PBEsol run on rutile SnO₂, diffusion of the S_O-v_O complex, path: the lowest for long-range travel along one line, charge +2 (remark: a rival form or path lies close; not checked against measurements) finished: lowest eigenvalue of the saddle-point elastic dipole tensor relative to the orientation-averaged ground state (positive for lattice expansion) = -14.5 eV, middle principal value of the elastic dipole difference between the transition state and the orientational average of the ground state, positive for expansion = 4.1 eV, highest principal value of the activation elastic dipole tensor (saddle point minus orientation-averaged ground state, positive for expansion) = 11.2 eV